Q: What does r2SCAN give for rhombohedral Ir$_{6}$RuLa$_{12}$ (space group R$\bar{3}$, No. 148)?
A: The theoretical density is 8.40 g/cm³, the decomposition energy (negative if stable) is 0 meV atom⁻¹, the energy of cohesion is 5.73 eV atom⁻¹ and the electronic DOS g(E$_{F}$) is 0.52 per eV per atom.

Q: What does r2SCAN give for orthorhombic ScYSrO$_{4}$ (space group Pnma, No. 62)?
A: The theoretical density is 5.03 g/cm³, the decomposition energy (negative if stable) is 9 meV atom⁻¹ and the energy of cohesion is 6.67 eV atom⁻¹.

Task: estimate the r2SCAN result for Au2GaGe3As (space group Pmma).
Answer: theoretical density 8.30 g/cm³, decomposition energy (negative if stable) 92 meV atom⁻¹, energy of cohesion 3.49 eV atom⁻¹ and electronic DOS g(E$_{F}$) 0.16 per eV per atom

Q: What does r2SCAN give for hexagonal Ti$_{6}$C$_{4}$Sb$_{3}$ (space group P$\bar{6}$m2, No. 187)?
A: The theoretical density is 5.87 g/cm³, the energy of cohesion is 5.89 eV atom⁻¹ and the electronic DOS g(E$_{F}$) is 0.374 per eV per atom.

Task: estimate the r2SCAN+D4 result for monoclinic TbGeSe$_{3}$ (space group P2$_{1}$/c, No. 14).
Answer: theoretical density 6.75 g/cm³ and decomposition energy (negative if stable) 60 meV atom⁻¹

Q: What does r2SCAN give for orthorhombic Al$_{2}$PdRh (space group Pmma, No. 51)?
A: The theoretical density is 7.97 g/cm³, the decomposition energy (negative if stable) is 41 meV atom⁻¹, the energy of cohesion is 5.19 eV atom⁻¹ and the electronic DOS g(E$_{F}$) is 0.32 per eV per atom.

Task: estimate the r2SCAN+rVV10 result for monoclinic Ti$_{2}$HfO$_{6}$ (space group C2/m, No. 12).
Answer: theoretical density 5.58 g/cm³, decomposition energy (negative if stable) 61 meV atom⁻¹ and energy of cohesion 7.22 eV atom⁻¹

Q: What does r2SCAN give for tetragonal OsFeSc$_{4}$CsTe$_{2}$ (space group P4/mmm, No. 123)?
A: The theoretical density is 5.57 g/cm³, the decomposition energy (negative if stable) is 17 meV atom⁻¹, the energy of cohesion is 4.62 eV atom⁻¹ and the electronic DOS g(E$_{F}$) is 0.39 per eV per atom.

Q: What does r2SCAN give for tetragonal CoMn$_{2}$ (space group I4/mmm, No. 139)?
A: The theoretical density is 7.43 g/cm³, the decomposition energy (negative if stable) is -81 meV atom⁻¹, the energy of cohesion is 3.94 eV atom⁻¹ and the electronic DOS g(E$_{F}$) is 0.15 per eV per atom.

Task: estimate the r2SCAN+rVV10 result for CsHf2P3 (space group P-3m1).
Answer: theoretical density 6.96 g/cm³, decomposition energy (negative if stable) 63 meV atom⁻¹, energy of cohesion 5.26 eV atom⁻¹ and electronic DOS g(E$_{F}$) 0.19 per eV per atom

Q: What does r2SCAN+rVV10 give for triclinic TeSe$_{3}$O (space group P1, No. 1)?
A: The theoretical density is 4.94 g/cm³, the decomposition energy (negative if stable) is 111 meV atom⁻¹ and the energy of cohesion is 2.92 eV atom⁻¹.

Task: estimate the r2SCAN+rVV10 result for tetragonal La$_{2}$BaO$_{2}$ (space group I4/mmm, No. 139).
Answer: theoretical density 4.45 g/cm³, decomposition energy (negative if stable) 66 meV atom⁻¹, energy of cohesion 5.71 eV atom⁻¹ and electronic DOS g(E$_{F}$) 0.51 per eV per atom

Q: What does r2SCAN give for triclinic Al$_{3}$Ga$_{5}$PdO$_{14}$ (space group P1, No. 1)?
A: The theoretical density is 5.82 g/cm³ and the energy of cohesion is 5.23 eV atom⁻¹.

Q: What does r2SCAN give for ilmenite-type NbNaO$_{3}$?
A: The theoretical density is 4.25 g/cm³, the decomposition energy (negative if stable) is -49 meV atom⁻¹ and the energy of cohesion is 5.95 eV atom⁻¹.
In experiments on NbNaO3 (natroniobite), the density is 4.4 g/cm³ (natural mineral, specific gravity).

Q: What does r2SCAN+rVV10 give for KCrP (space group P4/nmm) (no spin)?
A: The theoretical density is 2.76 g/cm³, the energy of cohesion is 3.05 eV atom⁻¹ and the electronic DOS g(E$_{F}$) is 0.552 per eV per atom.

Q: What does r2SCAN give for rhombohedral GdBaO$_{2}$ (space group R$\bar{3}$m, No. 166)?
A: The theoretical density is 7.81 g/cm³, the decomposition energy (negative if stable) is 90 meV atom⁻¹, the energy of cohesion is 5.89 eV atom⁻¹ and the electronic DOS g(E$_{F}$) is 0.30 per eV per atom.

Q: What does r2SCAN give for monoclinic SnCs$_{2}$Se$_{3}$ (space group C2/m, No. 12)?
A: The theoretical density is 4.18 g/cm³, the decomposition energy (negative if stable) is -32 meV atom⁻¹ and the energy of cohesion is 3.14 eV atom⁻¹.

Q: What does r2SCAN+rVV10 give for Pt21As8 (space group Fm-3m)?
A: The theoretical density is 16.78 g/cm³, the decomposition energy (negative if stable) is 254 meV atom⁻¹, the energy of cohesion is 5.27 eV atom⁻¹ and the electronic DOS g(E$_{F}$) is 0.68 per eV per atom.

Q: What does r2SCAN give for monoclinic P$_{2}$O$_{3}$ (space group P2$_{1}$/c, No. 14)?
A: The theoretical density is 2.34 g/cm³, the decomposition energy (negative if stable) is 156 meV atom⁻¹ and the energy of cohesion is 4.68 eV atom⁻¹.
When P4O6 (P21/m) is measured, the density is 2.13 g/cm³ (298 K) and the cohesive energy is 4393.7 kJ/mol (enthalpy of atomisation at 298 K).

Q: What does r2SCAN give for hexagonal AlSc$_{3}$N$_{2}$ (space group P6$_{3}$/mmc, No. 194)?
A: The theoretical density is 3.62 g/cm³, the decomposition energy (negative if stable) is 59 meV atom⁻¹, the energy of cohesion is 5.78 eV atom⁻¹ and the electronic DOS g(E$_{F}$) is 0.35 per eV per atom.

Task: estimate the r2SCAN result for monoclinic NiCo$_{3}$Mo$_{3}$TiSi$_{4}$ (space group Pm, No. 6).
Answer: theoretical density 7.82 g/cm³, decomposition energy (negative if stable) 15 meV atom⁻¹, energy of cohesion 5.44 eV atom⁻¹ and electronic DOS g(E$_{F}$) 0.60 per eV per atom

Q: What does PBEsol give for hcp Mg?
A: The theoretical density is 1.79 g/cm³, the decomposition energy (negative if stable) is 0 meV atom⁻¹ and the electronic DOS g(E$_{F}$) is 0.42 per eV per atom.
Experiment gives Mg (P63/mmc) a density of 1.74 g/cm³ (cast).

Task: estimate the r2SCAN result for orthorhombic Rh$_{4}$FeMn$_{2}$Sb (space group Pmmn, No. 59).
Answer: theoretical density 9.90 g/cm³, decomposition energy (negative if stable) 25 meV atom⁻¹, energy of cohesion 4.86 eV atom⁻¹ and electronic DOS g(E$_{F}$) 0.27 per eV per atom

Q: What does r2SCAN give for orthorhombic Y$_{2}$Ba$_{2}$O$_{5}$ (space group Ima2, No. 46)?
A: The theoretical density is 5.29 g/cm³, the decomposition energy (negative if stable) is 53 meV atom⁻¹ and the energy of cohesion is 6.30 eV atom⁻¹.

Q: What does PBEsol give for Au2Ti7N6 (space group P-3m1)?
A: The theoretical density is 8.32 g/cm³, the decomposition energy (negative if stable) is 17 meV atom⁻¹ and the electronic DOS g(E$_{F}$) is 0.53 per eV per atom.

Q: What does r2SCAN give for cubic ZnNi$_{4}$Zr (space group F$\bar{4}$3m, No. 216)?
A: The theoretical density is 8.60 g/cm³, the decomposition energy (negative if stable) is -21 meV atom⁻¹, the energy of cohesion is 4.70 eV atom⁻¹ and the electronic DOS g(E$_{F}$) is 0.57 per eV per atom.

Task: estimate the r2SCAN result for Zr3Nb2MnGe3 (space group Pmmn).
Answer: theoretical density 7.42 g/cm³, decomposition energy (negative if stable) 55 meV atom⁻¹, energy of cohesion 5.68 eV atom⁻¹ and electronic DOS g(E$_{F}$) 0.40 per eV per atom

Q: What does r2SCAN give for orthorhombic Ti$_{2}$Zr$_{2}$N$_{3}$ (space group Cmmm, No. 65)?
A: The theoretical density is 6.18 g/cm³, the decomposition energy (negative if stable) is 15 meV atom⁻¹, the energy of cohesion is 6.76 eV atom⁻¹ and the electronic DOS g(E$_{F}$) is 0.47 per eV per atom.

Task: estimate the r2SCAN+U result for tetragonal CrGa$_{3}$O$_{6}$ (space group P$\bar{4}$m2, No. 115).
Answer: theoretical density 5.65 g/cm³ and decomposition energy (negative if stable) 14 meV atom⁻¹

Q: What does r2SCAN give for trigonal Zn$_{2}$SrAs$_{2}$ (space group P$\bar{3}$m1, No. 164)?
A: The theoretical density is 5.47 g/cm³, the decomposition energy (negative if stable) is -91 meV atom⁻¹ and the energy of cohesion is 2.91 eV atom⁻¹.

Task: estimate the HSE06 result for orthorhombic ThCo$_{2}$PrLaSrO$_{8}$ (space group Pma2, No. 28).
Answer: theoretical density 7.17 g/cm³ and decomposition energy (negative if stable) 38 meV atom⁻¹

Q: What does r2SCAN give for triclinic TaTi$_{6}$Sc$_{2}$N$_{11}$ (space group P$\bar{1}$, No. 2)?
A: The theoretical density is 5.49 g/cm³, the decomposition energy (negative if stable) is 78 meV atom⁻¹, the energy of cohesion is 6.55 eV atom⁻¹ and the electronic DOS g(E$_{F}$) is 0.22 per eV per atom.